First-principles data

compound, symmetry, functional, remark, formation enthalpy [eV per atom]
Cu2YBiO6, R3, GGA-PBEsol, -, -1.45
MnFe₇N₂, I4/mmm, MACE-MPA-0 (machine-learned potential), -, -0.07
SnGe₂SeTeS, Cm, HSE, doubtful: it relaxed to a cell whose proportions differ from the given one's by over 8%, -0.18
CaPtBr6, R-3, PET-OMat-S (machine-learned potential), -, -1.02
Ti2RhPtGa2, P-6m2, HSE, doubtful: it includes the strain energy of another functional's geometry, -0.91
ScNi5, Cmmm, vdW-DF-cx, doubtful: it includes the strain energy of another functional's geometry, -0.25
YIrSi3, I4mm, HSE, -, -0.89
Y₂Co₂RhSi, C2/m, PET-OMat-S (machine-learned potential), -, -0.61
CsKAg₂O₄, C2, DFT-LDA, doubtful: it includes the strain energy of another functional's geometry, -0.88
NiPSe, P3m1, DFT-LDA, -, -0.25
Ti₄MoWAl₆, C2/m, PET-OMat-S (machine-learned potential), -, -0.32
Sn2Si3Ge3, Pm, PET-OMAD-S (machine-learned potential), -, 0.10
Hf2Zr2CN3, P3m1, optB88-vdW, -, -1.67
Ba₂PdPtH₈, C2/m, LAK, doubtful: it includes the strain energy of another functional's geometry, -0.61
HfZrNbTe₆, P3m1, BEEF-vdW, -, -0.66
IrPO4, I41md, MACE-MPA-0 (machine-learned potential), -, -1.25